triclinic BaGeO$_2$(SO$_4$) (P-1) / r2SCAN / D$_{calc}$: 4.21 g/cm³ / E$_{hull}$ (compound itself excluded from the hull): 58 meV/atom / atomisation energy per atom: 5.06 eV atom⁻¹